ωB97X-D3(BJ) predicts that gaseous GaO(OH)⁻ (doublet, anion of: hydroxooxogallium) has a minimum Ga–O distance between central atom and ligand of 1.728 Å, a longest center-to-ligand Ga–O distance of 1.885 Å and an angle between two Ga–O bonds of 123 deg. PBE0-D3(BJ)/SMD//B3LYP-D4 gives the aqueous cleavage of the Si-Br bond of Si(SiH3)3-Br (a cluster model of silicon after a halogen's etch) by HO2⁻ (keeping its O-O bond) (1 M etchant, 3 more waters treated explicitly, associative channel, distinct from the lowest-lying path found) (remark: this method missed its lab check; rough, as a constrained structure stands in for a saddle) a Gibbs energy of activation at 25 °C taken as the largest increase from the reactants or any preceding minimum of 36.1 kJ/mol. r2SCAN+rVV10 gives a free-standing (101) slab of polar orthorhombic (Pca21) ZrO2 with 8 cation layers (polar axis along c, 3 HF adsorbed on each surface per 37 Å² cell) (remark: the same calculation in HSE06 missed its lab check; it may have no barrier to the lower form; sensitive to the arrangement of H; only metastable; the k-mesh can miss a band edge) an E_vac − E_VBM(bulk) at the positive polar surface of 5.76 eV and an ionization energy from the bulk VBM at the negative polar surface of 7.97 eV. dielectric-dependent range-separated hybrid r2SCAN gives Se on Sn's site in free-standing monolayer SnSe (puckered) (remark: the same atoms are lower as another defect; one charge is never the lowest in HSE06 (negative U); such values missed their lab check) a trap level Et − Ev (1+/0) of 0.16 eV, a trap depth Ec − Et (1+/0) of 2.03 eV and an ε(+1/0) vs. vacuum of -4.92 eV. HSE06 + Boltzmann transport with a constant mean free path predicts that LaPtGe (space group I4_1md) (r2SCAN-optimized geometry) (remark: not checked against measurements) has an orbital contribution to the transverse MR ratio (3-axis avg., B·λ = 100 T·nm) of 1.3 %, an orbital contribution to the transverse MR ratio (3-axis avg., B·λ = 1000 T·nm) of 39 %, a longitudinal orbital magnetoresistance Δρ/ρ at Bℓ = 100 T nm, averaged over three axes of 0.31 % and a longitudinal orbital magnetoresistance Δρ/ρ at Bℓ = 1000 T nm, averaged over three axes of 8.4 %. HSE06-D3(BJ)//r2SCAN+rVV10 predicts that the reaction O-H* + MoO2Cl2 → O-MoO2Cl* + HCl on Si(100)-(2×1), with one OH and one H on each dimer, and every OH on the same side of the row (1.18 nm² cell) (remark: not checked against measurements) has a final-state energy with products adsorbed, relative to reactants at infinite separation of -0.45 eV, an energy of the separated products relative to the separated reactants of -0.34 eV and a reaction energy for desorption of the gaseous product of 0.11 eV. scalar-relativistic LDA predicts that the isolated neutral Mg–Hf diatomic system (lowest-lying state found, measured from the free-atom dissociation limit) (remark: not checked against measurements; lacks spin-orbit coupling, which matters here) has an interaction energy at a separation of 1.5 Å of 14.65 eV, an interaction energy at a separation of 1.6 Å of 10.31 eV, an interaction energy at a separation of 1.8 Å of 5.477 eV, an interaction energy at a separation of 2 Å of 2.721 eV, an interaction energy at a separation of 2.2 Å of 0.889 eV and an interaction energy at a separation of 2.4 Å of -0.088 eV. LAK on r2SCAN geometries predicts that an O atom (bonded to 2 In and 2 Ga; 2.71 Å from the defect) at an O vacancy (charge 0; the missing O was bonded to 3 In and 1 Zn; nearest metals In at 1.5 Å, In at 2.0 Å, In at 2.4 Å, Zn at 2.5 Å and Zn at 3.1 Å) in amorphous-phase InGaZnO4 (remark: such values missed their lab check; a learned potential made the glass) has a nuclear quadrupole coupling constant C_Q of ¹⁷O of 1.97 MHz. r2SCAN+rVV10 predicts that Ru single atom on a free-standing 1H-MoS2 monolayer with a single O-for-S substitution in the top S layer (adsorbed from above, 81-atom sheet supercell) has a highest occupied level relative to vacuum on the atom side of -5.15 eV and a LUMO energy relative to the vacuum level on the atom's side of -4.44 eV. harmonic transition-state theory on r2SCAN+rVV10//rev-vdW-DF2 gives the elementary step CH2NH2* → CH2NH* + H* at the Ni/Si-terminated (111) surface of NiSi (remark: the same calculation in rev-vdW-DF2 missed its lab check on barriers) a log10(kf/s⁻¹) at 200 °C of 7.1, a log10(kf/s⁻¹) at 300 °C of 8.0, a log10(kf/s⁻¹) at 400 °C of 8.7 and a log10 of the reverse reaction rate per site in s⁻¹ at unit coverages and 300 °C of 0.9. r2SCAN+rVV10 with HSE06 band edges gives a Co interstitial defect in 3R-MoS2 (under the most favourable growth conditions for the dopant, Δμ_Co = 0 eV relative to the elemental phase) (remark: a lower state may be missing; not checked against measurements) a charge-state +2 formation energy (EF at the VB maximum) of 0.40 eV, a charge-state +1 formation energy (EF at the VB maximum) of 0.32 eV, a charge-state 0 formation energy (EF at the VB maximum) of 1.12 eV, a charge-state -1 formation energy (EF at the VB maximum) of 1.96 eV and an energy of defect formation with the Fermi level at the gap centre of 1.03 eV. ωB97M-V//ωB97X-D3(BJ) predicts that the gas-phase ion-pair formation e⁻ + Mg(OH) → Mg⁺ + OH⁻ + e⁻ (remark: not checked against measurements) has a thermochemical threshold Eth(0 K) of 8.83 eV. GGA-PBEsol predicts that polar orthorhombic HfO2 containing Ce on 12.5% of the cation sites in a planar arrangement, adjacent cation planes normal to the a axis being filled in turn (crossing pathway (O through the cation planes, via Pbcm), uniform ferroelectric switching in a Hf28Ce4O64 supercell at zero stress) (remark: the same calculation in r2SCAN+rVV10 missed its lab check; real films switch at far lower fields) has a forward intrinsic coercive field (maximum-slope estimate from the switching path) of 16.1 MV/cm and a backward intrinsic coercive field (maximum-slope estimate from the switching path) of 16.1 MV/cm. ωB97X-D3(BJ) gives gaseous W(NH2)(OH)Cl4 a dipole moment of 3.44 D. LAK on r2SCAN geometries predicts that an O atom (bonded to 3 Ga; 3.45 Å from the defect) at interstitial H (charge -1; as a hydroxyl; nearest metals Ga at 2.4 Å, Zn at 2.4 Å, Ga at 2.7 Å, Ga at 2.9 Å and Ga at 2.9 Å) in gallium zinc oxide (amorphous, 2 Ga per 1 Zn) (remark: such values missed their lab check; a learned potential made the glass; metals trap two of the electrons, and in HSE06 such forms are almost never as stable as charge +1; includes a lasting rearrangement of the glass) has a nuclear quadrupole coupling constant C_Q of ¹⁷O of 5.11 MHz. RPBE//r2SCAN+rVV10 gives the reaction SiCl3CH3(g) → SiCl2CH3* + Cl* (dissociative adsorption) at two neighbouring top atoms (bare C and bare C) on 4H-polytype SiC(000-1) otherwise covered by H (0.98 nm² surface cell) (remark: r2SCAN+rVV10 missed its lab check on barriers; a spin crossing wasn't calculated) an activation barrier relative to the adsorbed state of 1.31 eV, a ΔETS with reactants at infinite separation as reference of 1.49 eV, a reverse activation energy of 2.56 eV and an overall activation energy, largest rise from any state to a later one of 1.49 eV. CCSD(T)//ωB97X-D3(BJ) gives the gas-phase ion-pair formation e⁻ + (CH2SiCl2)2 → C2H3Cl4Si2⁺ (SMILES Cl[Si]1(Cl)[CH][Si](Cl)(Cl)C1) (rearranged) + H⁻ + e⁻ (parent molecule: 1,1,3,3-tetrachloro-1,3-disilacyclobutane) (remark: not checked against measurements) a thermochemical threshold Eth(0 K) of 11.99 eV. detailed balance with unit sticking on r2SCAN+rVV10//rev-vdW-DF2 predicts that TaF4 on Si-terminated TaSi2(10-12) (remark: the same calculation in rev-vdW-DF2 missed its lab check on binding energies) has a log10(k_des/s⁻¹) at 200 °C of -8.5, a log10(k_des/s⁻¹) at 300 °C of -4.1 and a log10(k_des/s⁻¹) at 400 °C of -0.9. HSE06 on r2SCAN geometries gives an O atom (bonded to 3 In and 1 Zn; 3.07 Å from the defect) at interstitial H (charge -1; as a hydroxyl; nearest metals In at 2.5 Å, In at 2.6 Å, In at 2.6 Å, In at 2.7 Å and Zn at 3.4 Å) in a-InGaZnO (In:Ga:Zn = 5:1:3) (remark: such values missed their lab check; a learned potential made the glass; it may ionize in a larger cell; metals trap two of the electrons, and in HSE06 such forms are almost never as stable as charge +1; includes a lasting rearrangement of the glass) a nuclear quadrupole coupling constant C_Q of ¹⁷O of 1.97 MHz. transition-state theory on rev-vdW-DF2//r2SCAN+rVV10 predicts that MoCl5 adsorbed on a full inhibitor layer of pyrrole (bound by pyrrole → C4H4N* + ½ H2; 4.6 per nm²), less one molecule per cell, on bare Mo(110) surface (1.54 nm² supercell) (remark: not checked against measurements; the inhibitors move aside, over an unknown barrier; with estimated vibrations) has a kB T² d ln k_des/dT for molecular desorption at 400 °C of 2.81 eV, a common logarithm of k_des in s⁻¹ for the molecularly adsorbed species leaving intact at 250 °C of -9.1, a common logarithm of k_des in s⁻¹ for the molecularly adsorbed species leaving intact at 400 °C of -3.0 and a common logarithm of k_des in s⁻¹ for the molecularly adsorbed species leaving intact at 550 °C of 0.8. r²SCAN gives cleavage through a sheet of interstitial H in the (110) plane of InP (space group F-43m) (4.05 H per nm² or 1 per primitive cell of the plane, neutral cell, cut between atomic planes 2.09 Å apart, with In and P outermost on both sides) a cleavage stress σ at an opening of 2.2 Å (unrelaxed) of 1.70 GPa. r²SCAN predicts that C substituting for Al in B3 AlP (remark: this charge state isn't settled) has a shortest C–P separation, defect charge 0 of 2.05 Å and a Δr(C) from the lattice site, q = 0 of 0.01 Å. ωB97M-V//ωB97X-D3(BJ) gives the silylation channel of the gas-phase VOCl3 + SiH4 reaction leading to VO(SiH3)Cl2 + HCl (remark: not checked against measurements) a 298 K activation enthalpy for the singlet channel measured from the separated-reactant asymptote of 153.2 kJ/mol. r²SCAN gives an O atom (bonded to 2 In and 2 Zn; 3.68 Å from the defect) at an O vacancy (charge 0; the missing O was bonded to 1 In and 3 Zn; nearest metals Zn at 1.7 Å, Zn at 1.8 Å, Zn at 2.1 Å, In at 2.2 Å and Zn at 2.9 Å) in indium zinc oxide (amorphous, 1 In per 5 Zn) (remark: such values missed their lab check; a learned potential made the glass; it may ionize in a larger cell) a nuclear quadrupole coupling constant C_Q of ¹⁷O of -3.15 MHz and a quadrupolar asymmetry parameter ηQ of 0.65. optB88-vdW//rev-vdW-DF2 predicts that the reaction AlH(Cp)* → Al(Cp)* + H* on Al/Sc-terminated Al3Sc(111) (remark: this method puts whole depositions too far uphill) has a reaction energy E_rxn, non-interacting separate adsorbates of -0.08 eV. r²SCAN gives h-BN-like GaN with 8.33% La substitution on the cation sublattice, layers constrained to be planar (on a wurtzite-phase (0001) template at -3% epitaxial strain, single quasirandom Ga44La4N48 supercell) (remark: not checked against measurements) a lattice parameter a of 3.159 Å and a lattice parameter c of 6.116 Å. r2SCAN+rVV10 predicts that wurtzite-type Al0.67Sc0.33N with boron substituted on 16.7% of the cation sites ((0001) film, biaxial strain ε = +3%, one Al24Sc16B8N48 quasirandom cell, no domain walls) has a clamped-ion term e33^(0) of -0.29 C m⁻², an internal-strain term of e33 of 3.38 C m⁻² and an elastic constant C33 without internal-strain relaxation of 370 GPa. r²SCAN gives an extra zinc atom in a bond-switched, ordinary-density glassy SiO2 model (lowest-energy site per supercell, averaged over supercells) (remark: not checked against measurements; the glass is a bond-switching model) a trap level Et − Ev (2+/1+) of 2.40 eV and a trap level Et − Ev (1+/0) of 2.47 eV. HSE06 on r2SCAN geometries gives an O atom (neighbours Ga at 1.87 Å (which has 4 O), Ga at 1.97 Å (5 O), In at 2.11 Å (3 O); 3.3 Å from the defect) at an O vacancy holding one H (charge 0; as H on metal; the missing O was bonded to 3 Ga; nearest metals Ga at 1.8 Å, In at 2.0 Å, Ga at 2.7 Å, Ga at 3.3 Å and Ga at 3.4 Å) in amorphous In-Ga oxide (In:Ga = 1:1) (remark: not checked against measurements; a learned potential made the glass; this form is never the stable one in HSE06) a contact hyperfine parameter for O-17 of -19.4 MHz, a ¹⁷O hyperfine tensor eigenvalue closest to zero of -8.0 MHz, a ¹⁷O HFC tensor principal value of intermediate magnitude of -8.7 MHz and a ¹⁷O hyperfine coupling Azz (largest-magnitude principal value) of -41.6 MHz. r²SCAN gives Zn substituting for Mo in alpha-MoSi2 (remark: not checked against measurements) a V_rel of 3.4 Å3, a rate of change of formation energy with (001) in-plane biaxial tensile strain of -137 meV/% and a dE_f/dε (uniaxial stress ∥ [100], tensile ε > 0) of -52 meV/%. harmonic transition-state theory on RPBE//rev-vdW-DF2 gives Cl atom transfer from adsorbed SiCl2CH3 to the Si-terminated NbSi2(10-12) surface, leaving SiClCH3* a log10(kf/s⁻¹) at 200 °C of 9.2, a log10(kf/s⁻¹) at 300 °C of 9.8, a log10(kf/s⁻¹) at 400 °C of 10.2 and a log10 of the reverse reaction rate per site in s⁻¹ at unit coverages and 300 °C of 6.5. transition-state theory on r2SCAN+rVV10 gives the reaction Ta-O + NH3 → Ta-NH2 + H-O of one molecule with one Ta-O bond in vitreous Ta2O5 (attack at the Ta of one TaO6 unit, 2.07 Å bond taken as typical, leaving O shared by 3 Ta at 106° and 106° to this bond) (remark: not checked against measurements; a learned potential made the glass; other bonds change too; the search is unsure in glasses with a metal; includes the molecule's move from another atom, where it may react more easily; rough, as the saddle's unstable mode wasn't resolved; the attacked bond doesn't fully break; a higher saddle may lie on the way; no tunnelling or back reaction) a log10 rate coefficient (s⁻¹, molecule already at the bond, 400 °C) of 3.8 and a log10 rate coefficient (s⁻¹, molecule already at the bond, 900 °C) of 7.8.